Crystal & Space group & Method & Remark & Bulk modulus K [GPa] & lab value \\
\hline
NbV2W9 & Immm & DFT-PBEsol & - & 291 & - \\
BaAuO2 & P63/mmc & DFT-PBEsol & - & 52 & - \\
Zr2GaC & R3m & DFT-PBEsol & - & 134 & - \\
Sc2InS & R3m & MACE-MPA-0 (machine-learned potential) & - & 67 & - \\
WO3 & Pm-3m & vdW-DF-C09 & - & 250 & WO3 (P21/c): bulk modulus 27 GPa \\
ScTi2Sb & Cmcm & PET-MAD-S 1.6 (machine-learned potential) & - & 82 & - \\
Ag2SnGeSi2P6 & P1 & DFT (r2SCAN) & - & 81 & - \\
ordered Zr0.5Ti1.5Mn & P4/mmm & DFT-PBEsol & - & 145 & - \\
Ir2PtAl2Co & I4/mmm & DFT-PBEsol & - & 238 & - \\
CaIrCoSi2 & I-4m2 & DFT (r2SCAN) & - & 135 & - \\
Ca2LaInSe2S2 & P2/m & MACE-MPA-0+D3(BJ) (machine-learned potential) & - & 40 & - \\
Ba2CaRuO6 & Fm-3m & MACE-MPA-0 (machine-learned potential) & not the ground state & 109 & - \\
Li2IrI3Br3 & P1 & rVV10 & - & 20 & - \\
Co6Ge2Si & P-62m & PET-OMat-S (machine-learned potential) & - & 178 & - \\
VCu4Ru4 & I4/mmm & MACE-MPA-0 (machine-learned potential) & - & 201 & - \\
MoPt3Cu2 & P4/mmm & EAM (force field) & - & 194 & - \\